Calculations on the (2 1 1) surface of InSn2I5 (I4/mcm) with r2SCAN+rVV10 yield a surface energy of 0.23 J/m2.
Calculations on the (210) surface of BaSrMgWO6 (F-43m) with r2SCAN meta-GGA yield a surface energy of 1.26 J/m2.
With r2SCAN+rVV10, we obtain for the (1 0 0) surface of Cu2InBSe4 (I-4) a surface energy of 0.77 J/m2.
With r2SCAN meta-GGA, we obtain for the (01-14) surface of Co4Ni7Cu (P-3m1) a surface energy of 2.15 J/m2.
Calculations on the (0001) surface of BaMg5Bi4 (P-3m1) with r2SCAN+rVV10 yield a surface energy of 0.40 J/m2.
With r2SCAN+rVV10, we obtain for the (1 0 3) surface of ordered CdTe0.25Se0.5S0.25 (I-42m) a surface energy of 0.61 J/m2.
With r2SCAN meta-GGA, we obtain for the (10-10) surface of Y2MgZn3 (P-3m1) a surface energy of 1.24 J/m2.
With r2SCAN meta-GGA, we obtain for the (10-10) surface of La3CSb (P63/mmc) a surface energy of 0.54 J/m2.
Calculations on the (1 1 3) surface of Mg3NiSi3 (C2/m) (non-spin-polarized) with r2SCAN meta-GGA yield a surface energy of 0.97 J/m2.
With r2SCAN meta-GGA, we obtain for the (1 1 1) surface of Mn2CoB2 (Cmmm) a surface energy of 2.53 J/m2.
Calculations on the (1 1 1) surface of Pd4Te (Fdd2) with r2SCAN meta-GGA yield a surface energy of 1.04 J/m2.
Calculations on the (100) surface of Fe5Co4Ge (C2/m) with r2SCAN meta-GGA yield a surface energy of 2.28 J/m2.
Calculations on the (1 1 0) surface of Y3BiO7 (Cmcm) with r2SCAN meta-GGA (remark: may be polar) yield a surface energy of 1.11 J/m2.
With r2SCAN+rVV10, we obtain for the (010) surface of K2SiAs2 (Ibam) a surface energy of 0.28 J/m2.
Calculations on the (1 0 3) surface of SrPd2Zn2 (I4/mmm) with r2SCAN meta-GGA yield a surface energy of 0.94 J/m2.
With r2SCAN+rVV10, we obtain for the (1 1 -2) surface of Ca2Si5N8 (Cc) (remark: may be polar) a surface energy of 2.30 J/m2.
Calculations on the (21-30) surface of 2H-YCuO2 (P63/mmc) with r2SCAN meta-GGA yield a surface energy of 1.05 J/m2.
Calculations on the (1 3 0) surface of Er2NiSn6 (Cmmm) (non-spin-polarized) with r2SCAN meta-GGA yield a surface energy of 0.85 J/m2.
With r2SCAN meta-GGA, we obtain for the (3 1 1) surface of Zr7Te (Fm-3m) a surface energy of 1.61 J/m2.
Calculations on the (02-21) surface of Mg2GeO4 (P-3m1) with r2SCAN meta-GGA (remark: may be polar) yield a surface energy of 1.56 J/m2.
With r2SCAN meta-GGA, we obtain for the (1 0 0) surface of SrAg2GeS4 (I-42m) a surface energy of 0.31 J/m2.
Calculations on the (0 0 1) surface of Sb3Se4 (C2/m) with r2SCAN+rVV10 yield a surface energy of 0.15 J/m2.
With r2SCAN+rVV10, we obtain for the (0 0 1) surface of ordered Mg0.4Cd0.2Zn0.4S (I-4m2) a surface energy of 0.84 J/m2.
With r2SCAN meta-GGA, we obtain for the (1 1 2) surface of Fe3Co4Al (P4/mmm) a surface energy of 2.66 J/m2.
With r2SCAN meta-GGA, we obtain for the (3 1 0) surface of Fe7Al (Im-3m) a surface energy of 2.48 J/m2.
Calculations on the (1 0 1) surface of TiVW2 (Immm) with r2SCAN meta-GGA yield a surface energy of 3.08 J/m2.
Calculations on the (1 1 1) surface of NdNiGe2 (Cmcm) (non-spin-polarized) with r2SCAN meta-GGA yield a surface energy of 1.23 J/m2.
Calculations on the (1 0 1) surface of BaCr2(P2O7)2 (P-1) with r2SCAN+U yield a surface energy of 0.80 J/m2.
With r2SCAN meta-GGA, we obtain for the (0 0 1) surface of silver tetrachloroaluminate (I-4) a surface energy of 0.13 J/m2.
With r2SCAN meta-GGA, we obtain for the (1 1 4) surface of Mn3Co4Si (I4/mmm) a surface energy of 2.43 J/m2.
Calculations on the (3 0 1) surface of Pt5Au4 (I4/mmm) with r2SCAN meta-GGA yield a surface energy of 1.30 J/m2.
With r2SCAN meta-GGA, we obtain for the (1 0 3) surface of Zr4AlGe (I422) a surface energy of 2.08 J/m2.